Within AM05, PbSi4C5 (R3m) (remark: doubtful: it includes the strain energy of another functional's geometry) is found to have a ΔH_f of 0.28 eV/atom.

A15 V3Al (uniaxially strained by -0.75% along [110]) was studied in r2SCAN meta-GGA, where its mean density of states in a window of roughly ±0.2 eV centred on E_F equals 1.479 states/eV per atom, its maximum spin magnetic moment on a single atom equals 0.000 μB, its strain energy E_s equals 5.989 meV per atom and its stress along the uniaxial loading direction (positive for tension) equals 0.414 GPa.

Within r2SCAN meta-GGA, the lanthanum aluminum oxide La3AlO (Pm-3m) is found to have a V/N of 25.5 Å^3/atom.

the Y-Au-Zn-Al compound YAuZnAl2 (I4mm) (lattice parameters set to YCuZnAl2 values) was studied in N12, where its calculated energy gap equals 0.00 eV.